DFT results

According to GGA-PBEsol, Al_3 cluster on α-cristobalite SiO2(101) with 4.9 single silanols per nm² (lowest form found, unreacted with the surface) (remark: the same calculation in r2SCAN+rVV10 missed its lab check; rests on an intact structure that is metastable against reacting with the surface) has an average adatom–adatom binding energy per atom of the cluster, isolated-adatom reference (positive = attractive) of 1.02 eV, an adatom detachment energy (one atom, final state an isolated adatom) of 2.13 eV, a formation energy per metal atom (reference: bulk metal) of 1.99 eV and an E_b = (E_slab + n E_atom − E_cluster/slab)/n of 1.82 eV.
At the rev-vdW-DF2 level, a 6-atom Ir cluster on monolayer 1T-PtSe2 (lowest form found, unreacted with the surface) (remark: the same calculation in r2SCAN+rVV10 missed its lab check; rests on an intact structure that is metastable against reacting with the surface; the program warned about an electronic state) shows an average adatom–adatom binding energy per atom of the cluster, isolated-adatom reference (positive = attractive) of 1.86 eV, an adatom detachment energy (one atom, final state an isolated adatom) of 2.23 eV, a formation energy per metal atom (reference: bulk metal) of 2.53 eV, an E_b = (E_slab + n E_atom − E_cluster/slab)/n of 5.17 eV and an energy cost of dividing into two surface-bound clusters with 3 and 3 atoms of 3.94 eV.
At the GGA-PBEsol level, a 5-atom Al cluster on Cu(100) (lowest form found, unreacted with the surface) (remark: the same calculation in r2SCAN+rVV10 missed its lab check; a larger cell may hold a lower, longer shape) shows an average adatom–adatom binding energy per atom of the cluster, isolated-adatom reference (positive = attractive) of 0.20 eV, an adatom detachment energy (one atom, final state an isolated adatom) of 0.17 eV, a formation energy per metal atom (reference: bulk metal) of -0.24 eV, an E_b = (E_slab + n E_atom − E_cluster/slab)/n of 4.05 eV and an energy cost of dividing into two surface-bound clusters with 3 and 2 atoms of 0.53 eV.
At the r²SCAN+rVV10 level, Ru_3 on F-terminated Si(100)-(2×1), one F per dimer atom (lowest form found, including any reaction with the surface) (remark: this method missed its lab check; an atom lies within the surface; it reacts with the surface, and a lower structure may well be missing) shows an average adatom–adatom binding energy per atom of the cluster, isolated-adatom reference (positive = attractive) of 0.60 eV, a formation energy per metal atom (reference: bulk metal) of 1.09 eV and an E_b = (E_slab + n E_atom − E_cluster/slab)/n of 5.58 eV.